First-principles data

gaseous IrMeCl, name: chloro(methyl)iridium by ωB97X-D3(BJ) (remark: a ground state's spin is unsure) -> internuclear separation R(Ir–C) 1.945 Å, internuclear separation R(Ir–Cl) 2.196 Å, angle subtended at Ir by C and Cl 126 deg
bare Mo(110) surface, reaction Si(nPr)(OMe)3 → SiC5H13O2* + CH2O* + H* (in which further bonds part too; Si(nPr)(OMe)3 = trimethoxy(propyl)silane), 1.12 nm² cell, gas at 10 Pa by transition-state theory on r2SCAN+rVV10 (remark: this method missed its lab check on sticking probabilities; with estimated vibrations) -> decadic logarithm of the reaction probability per incident molecule at 250 °C 0.0
cubic GaAs, Ru_i center by G0W0@r2SCAN + r2SCAN relaxation energies (remark: a lower state may be missing; spin-orbit coupling matters here, and is left out; less sure for a partly filled d or f shell; a charge may not be stable; not converged with the cell's size; not checked against measurements) -> trap level Et − Ev (+2/+1) 0.40 eV
gas-phase dissociative ionization e⁻ + AlMe2(OMe) → AlMe(OMe) + CH3⁺ + 2 e⁻ by B2GP-PLYP-D3(BJ)//ωB97X-D3(BJ) (remark: not checked against measurements) -> thermodynamic threshold (T = 0 K) 13.21 eV
transition state of the gas-phase reaction Si(CH3)2(N(CH3)2)2 + cyclo[NHSiH2NHSiH2] → Si(CH3)2(N(CH3)2)(NHSiH2NHSiH2N(CH3)2), singlet path; second reactant: a molecular model of a silazane ring of two Si; surface modeled: silicon nitride by ωB97X-D3(BJ) -> Si-N distance (shorter breaking bond) 2.26 Å, Si-N Mayer bond order (shorter breaking bond) 0.39, Si-N distance (longer breaking bond) 2.30 Å, Si-N Mayer bond order (longer breaking bond) 0.35, Si-N distance (shorter forming bond) 1.81 Å, Si-N Mayer bond order (shorter forming bond) 0.83
gaseous SiCl(NH2)3, name: triaminochlorosilane by CCSD(T)//ωB97X-D3(BJ) (remark: not checked against measurements; the ion is at best metastable) -> electron affinity (adiabatic, anion in loosely held pieces) -0.88 eV, vertical detachment energy (VDE) of the anion as a loosely bound fragment complex 3.13 eV
dissociation of adsorbed Al(C2H5)Br into Al(C2H5)* and Br* on Al-terminated Al3Ta(110) by optB88-vdW//rev-vdW-DF2 (remark: the same calculation in rev-vdW-DF2 missed its lab check; the saddle has no imaginary mode on a rigid slab) -> reaction barrier measured from the adsorbed reactant 0.42 eV
rhombohedral YOF (R-3m), W on Y's site by DFT-r2SCAN (remark: the spin is unsure) -> no. of unpaired e⁻ (charge +3) 0.0, no. of unpaired e⁻ (charge +2) 1, no. of unpaired e⁻ (charge +1) 2, no. of unpaired e⁻ (charge -1) 2, no. of unpaired e⁻ (charge -2) 3, no. of unpaired e⁻ (charge -3) 0.0
gaseous PEt2⁻, singlet, anion of: diethylphosphorus by ωB97X-D3(BJ) -> center-to-ligand P-C separation 1.881 Å, C-P-C bond angle 99 deg
SiF2CH3_ads → SiFCH3_ads + F_ads on silicon-terminated tetragonal WSi2(112) by harmonic transition-state theory on RPBE//rev-vdW-DF2 (remark: no saddle, as the path falls straight to the products) -> log10(kf/s⁻¹) at 200 °C 6.0, log10(kf/s⁻¹) at 300 °C 7.0, log10(kf/s⁻¹) at 400 °C 7.8, common logarithm of the rate constant of the back reaction in s⁻¹ per site, at 300 °C and unit coverages 7.7
gas-phase EI fragmentation ZrFCl3 + e⁻ → [ZrCl3]⁺ + F + 2e⁻ by r2SCAN-D4//ωB97X-D3(BJ) (remark: not checked against measurements) -> thermodynamic threshold (T = 0 K) 14.30 eV
sapphire (Al2O3), Zn_Al–H_i, charge 0, C1 symmetry by DFT-r2SCAN -> H–O bond length at the defect 0.991 Å, H···A distance (A = nearest acceptor faced by the defect H, here O) 1.746 Å, total spin magnetic moment 0 Bohr magnetons
(001)-oriented monoclinic HfO2 between (001)-oriented Ti3AlC electrodes, mean line of the regular Ti atoms inside the electrode in a stack by PBEsol on r2SCAN geometries (remark: one small model of the interface) -> standard deviation of the initial-state Ti 2p core-level shift across atoms 0.14 eV
amorphous InGaZnO4 (a-InGaZnO4), O atom (bonded to 1 Ga and 2 Zn; 3.48 Å from the defect) at an O vacancy holding one H (charge -1; as H on metal; the missing O was bonded to 1 Ga and 2 Zn; nearest metals Ga at 1.8 Å, Zn at 2.1 Å, In at 2.5 Å, Zn at 3.0 Å and Zn at 3.4 Å) by DFT-r2SCAN (remark: such values missed their lab check; a learned potential made the glass; metals trap two of the electrons, and in HSE06 such forms are almost never as stable as charge +1; includes a lasting rearrangement of the glass) -> ¹⁷O quadrupolar coupling constant C_Q 4.84 MHz, asymmetry ηQ of the quadrupole coupling tensor 0.48
amorphous SiO2 with 4.1 OH/nm², dicarbonyl(methylcyclopentadienyl)(nitrosyl)molybdenum adsorbed, 1.45 nm² cell, gas at 10 Pa by transition-state theory on HSE06-D3(BJ)//r2SCAN+rVV10 (remark: not checked against measurements; one patch of a glass that a learned potential made; the slab has a lower form) -> log10 of the equilibrium fractional coverage by the intact molecule at 250 °C, ignoring reactions -3.3
Si(100)-(2×1), with one NH2 and one H on each dimer, and every NH2 on the same side of the row, surface N atom (bonded to 2 H and Si, and to B of the adsorbate; donating an H bond to N; 0.1 Å above the adsorbate-free surface's top heavy atom) beside intact adsorbed BCl3, coverage 0.85 per nm² by r2SCAN+rVV10 -> minimum N–H bond length 1.02 Å, longest N–H bond length 1.04 Å, N-Si bond distance 1.89 Å, surface–adsorbate N–B bond length 1.58 Å, H···N distance of the donated hydrogen bond 2.26 Å